DFT results

At the PBEsol level, MoFeB2 in Pmc2_1 ((100) plane strained biaxially by +1%) shows a net magnetization of 0.4 Bohr magnetons per atom.
According to r2SCAN, CrMnSeTe in P3m1 (at the lattice parameters of CrFeSeTe) has a net magnetization of 1.8 Bohr magnetons per atom.
At the PBE+D3(BJ) level, VSn2NbSe8 in P2/m (at the lattice parameters of VSn2NbS8) shows a net magnetization of 0.1 Bohr magnetons per atom.
According to PBE, CaEuAl8 in Cmmm has a net magnetization of 0.7 Bohr magnetons per atom.